Computed values

## MgCu2GeSe4 (I-42m)
DFT (r2SCAN) results
ΔEf: -0.58 eV per atom

## AsCrF₆ (R3̄)
r²SCAN50 results
total magnetic moment per atom: 0.38 μB/atom

## NaZn₂GaO₄ (I4̄2m), (110)-plane biaxial strain: +2%
CHGNet 0.3.0 (machine-learned potential) results
volume: 13.1 Å^3/atom

## Cs₂HfF₆ (P3̄m1)
DD-r²SCANH results
computed band gap Eg: 12.84 eV

## NaKTe (F4̄3m)
SevenNet-0 (machine-learned potential) results
B0: 15 GPa

## Rb4Au4Se2TeS (Imm2)
PET-OMat-S (machine-learned potential) results
ΔEf: -0.75 eV per atom

## CsYIn2Br3Cl3 (P1)
MS1 results
remark: doubtful
electron effective mass: 1.05 m_0

## KHCl₂ (R3̄m), in the TlHCl₂ lattice
DFT (PBEsol) results
computed band gap Eg: 5.41 eV